Computed values

## GeSi7 [Cmm2], at 1.5 GPa
DFT-PBE results
lowest optical phonon at the zone centre (negative if imaginary): 101.3 cm⁻¹

## CaSnMoO6 [P312, trigonal]
DFT-PBEsol results
lowest optical phonon at the zone centre (negative if imaginary): 45.23 cm⁻¹
mean electronic relative permittivity: 4.929
long-wavelength refractive index (mean over directions): 2.220
birefringence (extraordinary less ordinary index): -0.409

## KNbO3 [Pm-3m, cubic], using the AgNbO3 cell parameters
PET-OMat-S (machine-learned potential) results
lowest optical phonon at the zone centre (negative if imaginary): -170.8 cm⁻¹

## WSiGe [P3_212, trigonal], uniaxial [0001] strain of -0.75%
DFT-r2SCAN results
lowest optical phonon at the zone centre (negative if imaginary): 129.7 cm⁻¹

## GeSiO4 [Cmmm, orthorhombic], uniaxial [010] strain of +1%
rigid-ion Morse (force field) results
lowest optical phonon at the zone centre (negative if imaginary): 184.1 cm⁻¹

## YCoGa5 [P4/mmm, tetragonal], pressure: 1.5 GPa
PET-MAD-S 1.6 (machine-learned potential) results
lowest optical phonon at the zone centre (negative if imaginary): 85.39 cm⁻¹

## Sn2STe, sheet, in-plane strain: +1%, biaxial
DFT-PBE results
lowest optical phonon at the zone centre (negative if imaginary): -102.5 cm⁻¹

## LiLaTi2O6 [P4/mmm]
DFT-PBE results
lowest optical phonon at the zone centre (negative if imaginary): -219.4 cm⁻¹
mean electronic relative permittivity: 6.338
long-wavelength refractive index (mean over directions): 2.518
birefringence (extraordinary less ordinary index): -0.032